Simulation summary

wurtzite aluminum nitride, K_Al, charge +1, spin 3/2, about C3v symmetry, nucleus: Al with 4 N at 1.86 to 1.89 Å, 1.89 Å from the atom with the most spin, mean of 6 alike by DD-PBE0 on HSE06 geometries (remark: a state with opposed spins is lower; the ground state is unsure; the isotropic part lacks core polarization) => isotropic ²⁷Al HFCC -9.33 MHz, ²⁷Al anisotropic hyperfine constant b (A∥ = a + 2b) 0.26 MHz
α-aluminum oxide, Y_Al-V_Al complex, charge 0, spin 1/2, about C1 symmetry, nucleus: Al with 6 O at 1.83 to 1.98 Å, 1.98 Å from the atom with the most spin by DD-PBE0 on HSE06 geometries (remark: a lower, rearranged state exists; the isotropic part lacks core polarization) => isotropic ²⁷Al HFCC -12.3 MHz, ²⁷Al anisotropic hyperfine constant b (A∥ = a + 2b) 1.06 MHz